Simulation summary

GGA-PBE gives Y5Mg3 (Im-3m) a G of 11 GPa and a Young's modulus E of 29 GPa.
r²SCAN gives manganese iron boride (MnFeB2) (Amm2) a ΔHf of -0.39 eV per atom.
r2SCAN+rVV10 predicts that ScCr2VO6 (R3) has a ΔHf of -2.87 eV per atom.
HSE predicts that Na2ZrGe2O7 (P-1) has a theoretical min. direct gap of 5.76 eV and a density ρ of 4.04 g/cm³.
r2SCAN+D4 predicts that BiSbS2F2 (P21) has a magnetization M of 0.00 μB per atom.
the Bethe-Salpeter equation (on r2SCAN's bands) predicts that BeAl2O4 (beryllium aluminum oxide) (P63mc) has a Bethe-Salpeter binding energy Eb of the first singlet exciton of 0.587 eV, a splitting between the lowest singlet and the lowest bright exciton of 0.000 meV, a splitting between the lowest singlet and the first non-dark singlet of 0.000 meV, a total oscillator strength per unit volume of the lowest-energy bright exciton of 5.03 per nm³, a polarization-maximized oscillator strength of the lowest bright excitonic transition of 7.5 per nm³ and a ΔEST of 84.5 meV.
r²SCAN predicts that PbBiCuFe2S6 (Cm) has a magnetization M of 0.00 μB per atom.
r2SCAN+rVV10 gives gold thallium phosphide (Au2TlP2) (Cmcm) a ΔHf of -0.18 eV per atom.